Simulation summary

compound, method, remark, result
MgAu(100)/GeAsSe(001) stack, r²SCAN+rVV10, this method failed a lab check: work of separation, work of separation W_sep 1.08 J m-2
RbNdSe2(10-14)/RbTbSe2(10-14) stack, r²SCAN+rVV10, -, work of separation W_sep 0.917 J m-2; shortest nearest-neighbour distance across the interface 2.91 Å; interface dipole (ID) -0.132 eV